Simulation summary

PBE predicts that monoclinic sodium vanadium sulfide NaV<sub>2</sub>S<sub>4</sub> (space group #10) has a volume of 19.1 Å³/atom.

PBE gives a 2D form of BiSbSe<sub>3</sub> (+1.2% biaxial strain in its plane) an ionization energy of 5.75 eV.

SevenNet-0 (machine-learned potential) gives trigonal titanium niobium nitride Ti<sub>5</sub>NbN<sub>6</sub> (space group #164) (remark: without LO-TO splitting) a top optical phonon of 594 cm-1.

PBEsol gives cubic barium zirconium titanium oxide Ba<sub>2</sub>ZrTiO<sub>6</sub> (space group #225) (-1.6% biaxial strain in the (110) plane) an energy relative to the unstrained cell of 8.134 meV/atom and a mean in-plane stress, positive in tension of -5.911 GPa.